DFT results

At the HSE06 on r2SCAN+rVV10 geometries level, Mg-doped wurtzite BeO with Mg on 16.7% of cation sites (zero external stress, single Be$_{40}$Mg$_{8}$O$_{48}$ SQS cell, lowest-lying free (unconstrained) switching path found, 48-f.u. cell) shows a calculated E$_{gap}$ (at the transition state) of 7.58 eV. According to r2SCAN+rVV10, ZrO$_{2}$, tetragonal, S.G. P42/nmc, cation sites 6.25% Si and 6.25% Sn (no applied stress, one SQS realization with cell contents Zr$_{28}$Si$_{2}$Sn$_{2}$O$_{64}$) (remark: not checked against measurements) has a calculated E$_{gap}$ (counting any defect levels) of 4.13 eV. At the HSE06 on r2SCAN+rVV10 geometries level, t-ZrO$_{2}$:Al (P42/nmc) with 12.5% Al on the cation sublattice and 3.12% charge-compensating V_O on the O sublattice (epitaxially strained to the (001) plane of the polar phase at 0% biaxial strain, in its own lowest-energy orientation, single Zr$_{28}$Al$_{4}$O$_{62}$ SQS) (remark: not checked against measurements; the tetragonal cell is distorted, and is tetragonal only on average) shows a calculated E$_{gap}$ (counting any defect levels) of 5.42 eV. According to hybrid DFT (HSE06), (Sr, Ti)-codoped w-GaN with Sr on 25% and Ti on 25% of cation sites (no applied stress, one SQS realization with cell contents Ga$_{24}$Sr$_{12}$Ti$_{12}$N$_{48}$) (remark: this method missed its lab check) has a calculated E$_{gap}$ (counting any defect levels) of 2.55 eV. At the HSE06 on r2SCAN+rVV10 geometries level, the polar Pca2₁ phase of HfO$_{2}$ with 6.25 cat.% Ca and compensating vacancies on 3.12% of O sites ((111) thin film, in-plane biaxial strain -2%, one Hf$_{30}$Ca$_{2}$O$_{62}$ quasirandom supercell, homogeneous ferroelectric switching along the polar/spacer layer-exchange path) shows a calculated E$_{gap}$ (at the transition state) of 5.30 eV. According to DFT (LDA), (Sr, Zr) co-doped layered hexagonal GaN with 4.17% Sr and 4.17% Zr on the cation sites, layers held flat (no applied stress, one SQS realization with cell contents Ga$_{44}$Sr$_{2}$Zr$_{2}$N$_{48}$) (remark: the same calculation in HSE06 missed its lab check) has a calculated E$_{gap}$ (counting any defect levels) of 1.53 eV. According to hybrid DFT (HSE06), (Ca, Sn)-codoped w-GaN with Ca on 4.17% and Sn on 4.17% of cation sites (no applied stress, one SQS realization with cell contents Ga$_{44}$Ca$_{2}$Sn$_{2}$N$_{48}$) (remark: this method missed its lab check) has a calculated E$_{gap}$ (counting any defect levels) of 2.90 eV. At the HSE06 on r2SCAN+rVV10 geometries level, B3-type ZnO:Ge with cation-site occupancies of 2.08% Ge and 2.08% compensating vacancies (no applied stress, one SQS realization with cell contents Zn$_{46}$GeO$_{48}$) (remark: this method missed its lab check) shows a calculated E$_{gap}$ (counting any defect levels) of 2.22 eV. At the HSE06 on r2SCAN+rVV10 geometries level, perovskite SrZrO$_{3}$ with 2 Nb substituting for Zr and 1 Sr vacancy per 8 formula units (minimum-energy configuration among those examined, symmetry P1, at zero applied stress) (remark: not checked against measurements) shows a calculated E$_{gap}$ of 4.60 eV. At the HSE06 on r2SCAN+rVV10 geometries level, anatase TiO$_{2}$ co-doped with 1 Mg and 1 W on Ti sites per 16 formula units (most stable configuration found, fully relaxed cell, orthorhombic Pmm2) (remark: not checked against measurements) shows a calculated E$_{gap}$ of 3.72 eV. At the HSE06 on r2SCAN+rVV10 geometries level, (Ca, Ti)-codoped w-Al$_{0.75}$Sc$_{0.25}$N with Ca on 8.33% and Ti on 8.33% of cation sites (no applied stress, one SQS realization with cell contents Al$_{28}$Sc$_{12}$Ti$_{4}$Ca$_{4}$N$_{48}$) (remark: this method missed its lab check) shows a calculated E$_{gap}$ (counting any defect levels) of 2.80 eV. According to r2SCAN+rVV10, polar orthorhombic (Pca21) HfO2 with Nd on 6.25% of the cation sites and compensating vacancies on 1.56% of the O sites ((111) film at -2% biaxial strain, one quasi-random Hf30Nd2O63 cell) (remark: not checked against measurements; 4f levels left out) has a calculated E$_{gap}$ (counting any defect levels) of 4.13 eV. According to DFT (LDA), perovskite-type CaTiO$_{3}$ co-doped on the Ca sublattice with 1 La and 1 Na per 8 formula units (lowest-energy configuration found, zero stress, space group Pm) (remark: not checked against measurements) has a calculated E$_{gap}$ of 2.39 eV. According to HSE06 on r2SCAN+rVV10 geometries, the polar Pca2₁ phase of Hf$_{0.5}$Zr$_{0.5}$O$_{2}$ with 3.12 cat.% Be and compensating vacancies on 1.56% of O sites (epitaxially strained to the (001) plane of the polar phase at 0% biaxial strain, in its own lowest-energy orientation, single Zr$_{16}$Hf$_{15}$BeO$_{63}$ SQS) (remark: not checked against measurements) has a calculated E$_{gap}$ (counting any defect levels) of 5.44 eV. At the DFT (PBEsol) level, w-Al$_{0.75}$Sc$_{0.25}$N with 6.25% O on the anion sublattice and 2.08% compensating vacancies on the cation sublattice ((0001) film, in-plane biaxial strain -3%, a single quasi-random Al$_{35}$Sc$_{12}$N$_{45}$O$_{3}$ configuration) (remark: the same calculation in HSE06 missed its lab check) shows a calculated E$_{gap}$ (counting any defect levels) of 3.28 eV. At the DFT (PBEsol) level, polar orthorhombic (Pca21) Hf0.5Zr0.5O2 (clamped to the polar phase's (101) plane at -3% biaxial strain, in its own lowest orientation, one quasi-random Hf16Zr16O64 cell) (remark: not checked against measurements) shows a calculated E$_{gap}$ of 4.06 eV. According to DFT (PBEsol), rock-salt AlN co-doped with 8.33 at.% Sr and 8.33 at.% Ti (cation basis) (no applied stress, one SQS realization with cell contents Al$_{40}$Sr$_{4}$Ti$_{4}$N$_{48}$) (remark: the same calculation in HSE06 missed its lab check) has a calculated E$_{gap}$ (counting any defect levels) of 1.45 eV. At the HSE06 on r2SCAN+rVV10 geometries level, (Li, Ta)-codoped w-GaN with Li on 4.17% and Ta on 4.17% of cation sites (no applied stress, one SQS realization with cell contents Ga$_{44}$Li$_{2}$Ta$_{2}$N$_{48}$) (remark: this method missed its lab check) shows a calculated E$_{gap}$ (counting any defect levels) of 3.02 eV. At the HSE06 on r2SCAN+rVV10 geometries level, (Zn, W)-codoped w-GaN with Zn on 37.5% and W on 12.5% of cation sites (zero external stress, single Ga$_{24}$Zn$_{18}$W$_{6}$N$_{48}$ SQS cell, lowest-lying free (unconstrained) switching path found, 48-f.u. cell) (remark: a structure has almost no gap, so the k-mesh may be too coarse) shows a calculated E$_{gap}$ (at the transition state) of 0.78 eV. According to DFT (PBEsol), KTaO$_{3}$ (perovskite, 8 f.u. cell, 2 Na in place of K) (one special quasirandom structure, stress-free, space group P4/mmm) (remark: not checked against measurements) has a calculated E$_{gap}$ of 2.16 eV. At the DFT (PBEsol) level, a (111)-stacked superlattice of perovskite-structured CaTiO$_{3}$ and CaHfO$_{3}$ (P21/c phase, 1/1 cation-layer periodicity, no external stress) (remark: not checked against measurements) shows a calculated E$_{gap}$ of 3.04 eV. At the HSE06 on r2SCAN+rVV10 geometries level, (Be, Hf)-codoped w-GaN with Be on 16.7% and Hf on 16.7% of cation sites (unstressed, one Ga$_{32}$Be$_{8}$Hf$_{8}$N$_{48}$ SQS, uniform polarity inversion across the flat-layer hexagonal state) shows a calculated E$_{gap}$ (at the transition state) of 2.37 eV. According to rev-vdW-DF2 with spin-orbit coupling, an antiparallel bilayer of MoGe2N4 in AbBcBbA CbBaBbC stacking (atomic planes listed from the bottom, A/B/C for anions and a/b/c for cations) (remark: not checked against measurements) has a calculated E$_{gap}$ of 0.93 eV. At the HSE06 on r2SCAN+rVV10 geometries level, the polar Pca2₁ phase of Hf$_{0.5}$Zr$_{0.5}$O$_{2}$ with 12.5 cat.% Sc and compensating vacancies on 3.12% of O sites ((001) thin film, in-plane biaxial strain +2%, one Hf$_{14}$Zr$_{14}$Sc$_{4}$O$_{62}$ quasirandom supercell, homogeneous ferroelectric switching along the polar/spacer layer-exchange path) shows a calculated E$_{gap}$ (at the transition state) of 5.04 eV.